DFT results

Crystal; Case; Functional; Remark; Smallest-magnitude principal value of the ¹¹B hyperfine tensor [MHz]; Intermediate-magnitude principal value of the ¹¹B hyperfine tensor [MHz]; Largest-magnitude principal value of the ¹¹B hyperfine tensor [MHz]; Core polarisation term of the ¹¹B isotropic HFCC [MHz]
h-BN; boron-on-nitrogen antisite, at the measured lattice, charge +1, spin 1/2, about C1 symmetry, nucleus: B with 2 N at 1.44 to 1.45 Å and 1 B at 1.69 Å, 1.69 Å from the atom with the most spin; DFT-HSE06; "the state is in doubt; in a test radical the isotropic part was over 25% off the all-electron value"; -2.24; -8.88; -10.9; -0.31